Simulation summary

Calculations on the recoil ejection of MoCl from the surface of initially bare Mo(110), then modified (added Cl: 4.8 per nm²) (kick along the outward normal to the group MoCl as a whole with ligands that it shared with its neighbours, which has 10 Mo-Mo, 1 Mo-Cl and 2 Cl-Mo bonds to the surface and whose Mo lies 1.82 Å below the highest atom, 0.84 nm² cell at 0 K) with DFT (r2SCAN) yield a mean d_Mo-Mo to the surface prior to the kick of 2.92 Å, a Mo–Cl distance (bond to the surface, before recoil) of 2.63 Å, a mean length of its Cl-Mo bonds to the surface before the kick of 2.52 Å, a pre-kick Mo-Cl bond length in the group of 2.64 Å, a net Bader charge on the group before the kick of -0.35 e and a net Bader charge of the kicked molybdenum atom prior to recoil of 0.25 e.